NbWB4 (R-3m, no. 166), superlattice with 2/2 periodicity by r2SCAN → computed VBM–CBM gap 0.00 eV